The (001) surface of Ag5Al6 (C2/m) (13.3 Å film) was studied in DFT (PBEsol), where its WF equals 4.42 eV.

Within DFT (r2SCAN), Sn substituting for Bi in Ba2Bi (I4/mmm) (10% Sn) is found to have a density of states within about 0.4 eV of the Fermi energy of 0.449 states/eV per atom.

Se substituting for N in δ′-NbN (P63/mmc) (1 in 18) was studied in DFT (r2SCAN), where its density of states within about 0.4 eV of the Fermi energy equals 0.204 states/eV per atom.

The (110) surface of NiTeO4 (Imma) (6.4 Å film) was studied in hybrid DFT (HSE06) (remark: not the ground state), where its electron affinity χ equals 5.33 eV.

Within AM05, neutral interstitial Cu ($\mathrm{Cu_{i}}$) in MgZn$_2$Se$_3$ (I$\bar{4}$m2) (30-atom cell, from the pure elements) (remark: doubtful: it includes the strain energy of another functional's geometry) is found to have an E$_f$ of 2.29 eV.

Within DFT (PBEsol), a substitutional Mn impurity at the Ti site (MnTi) (12-fold site) in Ti$_5$Te$_4$ (I4/m) (10% Mn) is found to have a density of states within about 0.4 eV of the Fermi energy of 0.810 states/eV per atom, a spin polarisation in the vicinity of the Fermi level of 3.90 % and a largest local magnetic moment (spin contribution) of 2.627 μ_B.

Ba$_3$CaAu$_2$O$_4$Cl$_2$ (Pm) was studied in hybrid DFT (HSE06), where its computed energy gap equals 3.58 eV.

Sr$_4$Cd$_2$Bi$_3$Sb (Cm) was studied in hybrid DFT (HSE06), where its average distance d$_{avg}$ from Sb to the 2 nearest atoms equals 3.024 angstrom and its average distance d$_{avg}$ from Bi to the 2 nearest atoms equals 2.995 angstrom.